DFT results

r²SCAN predicts that an In atom (bonded to 5 O; 3.99 Å from the defect) at interstitial H (charge +1; as a hydroxyl; nearest metals Zn at 2.5 Å, In at 2.6 Å, Zn at 2.6 Å, Ga at 2.7 Å and Zn at 2.9 Å) in low-density amorphous InGaZnO4 (5.53 g/cm³) (remark: such values missed their lab check, which had only other elements; a learned potential made the glass; the structure isn't a minimum in HSE06; includes a lasting rearrangement of the glass) has a ¹¹⁵In quadrupolar coupling constant C_Q of 258 MHz and a quadrupolar asymmetry parameter ηQ of 0.82.